[r2SCAN+rVV10] otherwise hydrogen-terminated Si(111) surface, band of the bend of SiH bonded to two Cl and Si (2 modes per cell) at the reacting site after the step SiH2Cl2(g) → SiHCl2* + H* (at two neighbouring top atoms (bare Si and bare Si)), slab model with a cell area of 1.2 nm² (remark: not checked against measurements; this method's intensities are noisy on Si and Ge, and weak ones by twofold or more; the product may have lower forms): surface-normal component of the infrared intensity per cell = 63 km/mol
[r2SCAN+rVV10] OH-terminated amorphous SiO2 (4.1 OH nm⁻²), band of the symmetric Si-Cl stretch of Cl bonded to Si (mixed with the skeletal bend at Si bonded to C, two Cl and O; one mode per cell) at the reacting site after the step O-H* + Si(nPr)Cl3 → O-Si(nPr)Cl2* + HCl, slab model with a cell area of 1.5 nm² (remark: not checked against measurements; one small patch, and a learned potential made the glass; the product may have lower forms; less sure, as it couples to atoms that were held): surface-normal component of the infrared intensity per cell = 2.9 km/mol
[rev-vdW-DF2] β-Si3N4(0001) with 6.0 NH2 and 6.0 NH per nm², band of the antisymmetric Si-N stretch of NH bonded to two Si (mixed with the rock of NH2 bonded to Si; one mode per cell) at the reacting site after the step N-H* + Hf(NEtMe)4 → N-Hf(NEtMe)3* + HNEtMe, 1.5 nm² cell (remark: not checked against measurements; the product may have lower forms): surface-normal component of the infrared intensity per cell = 7.7 km/mol